Compound; Space group; Functional; Calculated direct gap E_g,dir [eV]
CuAgCl2; #156; HSEsol; 1.944